Relaxed structures from a DFT study of these cases:
- TiBr4 adsorbed on a full inhibitor layer of aniline (bound by aniline → C6H6N* + ½ H2; 1.9 per nm²) on bare Ru(0001)
- the reaction TiBr4 → TiBr3* + Br* at a full inhibitor layer of aniline (bound by aniline → C6H6N* + ½ H2; 1.9 per nm²) on bare Ru(0001)
- TiBr4 adsorbed on a full inhibitor layer of aniline (bound by aniline → C6H6N* + ½ H2; 1.9 per nm²), less one molecule per cell, on bare Ru(0001)
- the reaction TiBr4 → TiBr3* + Br* at a full inhibitor layer of aniline (bound by aniline → C6H6N* + ½ H2; 1.9 per nm²), less one molecule per cell, on bare Ru(0001)

They can include metastable forms and reference structures, such as a clean host or a free molecule. Learned potentials proposed many of the starting structures, and made any amorphous part.

A slab (Br4C12H12N2Ru100Ti), relaxed in r2SCAN+rVV10 with the first 50 atoms held:
131
Lattice="13.485 0 0 -6.7425 11.6784 0 0 0 25" pbc="T T F"
Ru 0 1.557 6
Ru 2.697 1.557 6
Ru 5.394 1.557 6
Ru 8.091 1.557 6
Ru 10.788 1.557 6
Ru -1.349 3.893 6
Ru 1.348 3.893 6
Ru 4.045 3.893 6
Ru 6.742 3.893 6
Ru 9.439 3.893 6
Ru -2.697 6.229 6
Ru 0 6.229 6
Ru 2.697 6.229 6
Ru 5.394 6.229 6
Ru 8.091 6.229 6
Ru -4.046 8.564 6
Ru -1.349 8.564 6
Ru 1.348 8.564 6
Ru 4.045 8.564 6
Ru 6.742 8.564 6
Ru -5.394 10.9 6
Ru -2.697 10.9 6
Ru 0 10.9 6
Ru 2.697 10.9 6
Ru 5.394 10.9 6
Ru 1.348 0.779 8.126
Ru 4.045 0.779 8.126
Ru 6.742 0.779 8.126
Ru 9.439 0.779 8.126
Ru 12.136 0.779 8.126
Ru 0 3.114 8.126
Ru 2.697 3.114 8.126
Ru 5.394 3.114 8.126
Ru 8.091 3.114 8.126
Ru 10.788 3.114 8.126
Ru -1.349 5.45 8.126
Ru 1.348 5.45 8.126
Ru 4.045 5.45 8.126
Ru 6.742 5.45 8.126
Ru 9.439 5.45 8.126
Ru -2.697 7.786 8.126
Ru 0 7.786 8.126
Ru 2.697 7.786 8.126
Ru 5.394 7.786 8.126
Ru 8.091 7.786 8.126
Ru -4.046 10.121 8.126
Ru -1.349 10.121 8.126
Ru 1.348 10.121 8.126
Ru 4.045 10.121 8.126
Ru 6.742 10.121 8.126
Ru 2.685 1.562 10.241
Ru 10.799 1.559 10.237
Ru -2.706 6.22 10.249
Ru 0.014 6.222 10.222
Ru 5.391 6.227 10.225
Ru -1.346 8.549 10.242
Ru -2.695 10.896 10.224
Ru 5.395 10.903 10.236
Ru 5.395 1.55 10.258
Ru 8.091 1.544 10.252
Ru -0.012 1.572 10.271
Ru -1.34 3.896 10.258
Ru 1.346 3.906 10.251
Ru 4.054 3.89 10.256
Ru 6.739 3.881 10.252
Ru 9.455 3.915 10.253
Ru 2.705 6.238 10.255
Ru 8.082 6.234 10.268
Ru -4.048 8.563 10.265
Ru 1.35 8.57 10.257
Ru 4.043 8.563 10.258
Ru 6.749 8.557 10.26
Ru -5.385 10.902 10.255
Ru -0.003 10.902 10.263
Ru 2.695 10.893 10.261
Ru 1.358 0.795 12.276
Ru 4.025 0.818 12.313
Ru 6.747 0.78 12.344
Ru 9.431 0.768 12.285
Ru 12.145 0.758 12.29
Ru 2.69 3.138 12.268
Ru 5.395 3.111 12.294
Ru 8.118 3.099 12.278
Ru 4.03 5.435 12.337
Ru 6.771 5.395 12.331
Ru 1.338 5.474 12.289
Ru 9.482 5.474 12.307
Ru -2.668 7.752 12.3
Ru 0.037 7.761 12.292
Ru 2.649 7.806 12.306
Ru 5.394 7.784 12.31
Ru -4.047 10.12 12.324
Ru -1.321 10.077 12.325
Ru 1.375 10.084 12.291
Ru 4.053 10.13 12.318
Ru 6.723 10.143 12.288
Ru 0.066 3.101 12.369
Ru 10.757 3.118 12.392
Ru -1.326 5.525 12.352
Ru 8.105 7.775 12.362
Ti -1.635 4.331 14.276
C 4.151 0.716 14.446
Br 9.444 2.289 14.433
C 5.596 4.691 14.413
C 4.295 6.777 14.449
C 6.792 6.874 14.431
C 5.508 7.551 14.437
C -2.618 9.53 14.441
Br 5.444 11.045 14.428
C -3.829 11.666 14.416
C -1.335 11.67 14.432
N 6.563 0.715 14.46
C 4.316 5.351 14.49
C 6.825 5.427 14.479
N 7.929 7.626 14.467
C -3.863 10.236 14.479
C -1.358 10.219 14.478
H 2.005 0.525 14.697
H 5.647 3.628 14.673
H -2.623 8.473 14.718
H 7.344 0.13 14.759
H 8.714 7.049 14.777
H 3.38 7.284 14.752
H -4.745 9.722 14.845
H 4.166 1.713 14.874
H 3.469 4.815 14.903
H 7.72 4.945 14.859
H 5.494 8.533 14.89
H -0.489 9.708 14.881
Br 0.49 3.157 14.968
Br -2.929 5.548 15.964

A slab (Br4C12H12N2Ru100Ti), relaxed in r2SCAN+rVV10 with the first 50 atoms held:
131
Lattice="13.485 0 0 -6.7425 11.6784 0 0 0 25" pbc="T T F"
Ru 0 1.557 6
Ru 2.697 1.557 6
Ru 5.394 1.557 6
Ru 8.091 1.557 6
Ru 10.788 1.557 6
Ru -1.349 3.893 6
Ru 1.348 3.893 6
Ru 4.045 3.893 6
Ru 6.742 3.893 6
Ru 9.439 3.893 6
Ru -2.697 6.229 6
Ru 0 6.229 6
Ru 2.697 6.229 6
Ru 5.394 6.229 6
Ru 8.091 6.229 6
Ru -4.046 8.564 6
Ru -1.349 8.564 6
Ru 1.348 8.564 6
Ru 4.045 8.564 6
Ru 6.742 8.564 6
Ru -5.394 10.9 6
Ru -2.697 10.9 6
Ru 0 10.9 6
Ru 2.697 10.9 6
Ru 5.394 10.9 6
Ru 1.348 0.779 8.126
Ru 4.045 0.779 8.126
Ru 6.742 0.779 8.126
Ru 9.439 0.779 8.126
Ru 12.136 0.779 8.126
Ru 0 3.114 8.126
Ru 2.697 3.114 8.126
Ru 5.394 3.114 8.126
Ru 8.091 3.114 8.126
Ru 10.788 3.114 8.126
Ru -1.349 5.45 8.126
Ru 1.348 5.45 8.126
Ru 4.045 5.45 8.126
Ru 6.742 5.45 8.126
Ru 9.439 5.45 8.126
Ru -2.697 7.786 8.126
Ru 0 7.786 8.126
Ru 2.697 7.786 8.126
Ru 5.394 7.786 8.126
Ru 8.091 7.786 8.126
Ru -4.046 10.121 8.126
Ru -1.349 10.121 8.126
Ru 1.348 10.121 8.126
Ru 4.045 10.121 8.126
Ru 6.742 10.121 8.126
Ru -1.344 3.894 10.247
Ru 1.347 3.902 10.241
Ru 4.049 3.891 10.241
Ru 6.744 3.888 10.244
Ru 2.694 6.233 10.243
Ru 5.393 6.225 10.228
Ru 4.044 8.564 10.239
Ru -5.393 10.904 10.246
Ru -2.69 10.902 10.229
Ru 5.394 10.905 10.246
Ru -0.008 1.562 10.255
Ru 2.686 1.562 10.258
Ru 5.397 1.551 10.255
Ru 8.098 1.554 10.254
Ru 10.798 1.559 10.261
Ru 9.443 3.9 10.255
Ru -2.698 6.228 10.269
Ru 0.003 6.225 10.254
Ru 8.09 6.234 10.268
Ru -4.047 8.557 10.269
Ru -1.349 8.557 10.251
Ru 1.345 8.567 10.256
Ru 6.746 8.564 10.264
Ru 0.001 10.904 10.255
Ru 2.701 10.9 10.258
Ru 1.33 0.829 12.289
Ru 4.035 0.832 12.327
Ru 6.783 0.808 12.335
Ru 9.473 0.776 12.293
Ru 12.115 0.802 12.303
Ru 0.012 3.119 12.303
Ru 2.653 3.137 12.277
Ru 5.396 3.123 12.292
Ru 8.155 3.103 12.281
Ru 10.794 3.126 12.305
Ru -1.34 5.449 12.309
Ru 1.317 5.44 12.295
Ru 6.783 5.401 12.344
Ru 9.49 5.436 12.302
Ru -2.661 7.739 12.309
Ru 0.03 7.744 12.293
Ru 2.651 7.802 12.3
Ru 5.372 7.789 12.288
Ru -4.02 10.129 12.292
Ru 1.396 10.101 12.289
Ru 4.024 10.147 12.292
Ru 6.726 10.156 12.319
Ru 4.007 5.442 12.354
Ru 8.095 7.809 12.38
Ru -1.305 10.072 12.367
C 5.561 0.116 14.444
C 5.62 4.634 14.404
C 4.152 6.608 14.436
C 6.623 6.906 14.439
C 5.302 7.49 14.406
C -2.324 9.583 14.438
C -3.61 10.231 14.397
C -3.669 11.661 14.414
C 4.264 0.77 14.461
N 6.671 0.904 14.46
C 4.297 5.197 14.502
C 6.782 5.475 14.487
C -1.123 10.344 14.516
N 7.755 7.711 14.61
H 2.138 0.45 14.717
H 5.762 3.586 14.684
H -2.293 8.536 14.738
H -4.478 9.667 14.72
H 7.489 0.381 14.77
H 3.207 7.044 14.756
H 8.551 7.094 14.778
H 5.172 8.466 14.849
Br 6.463 10.629 14.836
H 4.224 1.765 14.889
H 3.493 4.587 14.899
H 7.699 5.074 14.909
H -0.215 9.891 14.902
Ti 7.742 8.915 16.417
Br -3.832 7.578 17.045
Br -5.062 10.848 17.64
Br 6.005 8.01 17.702
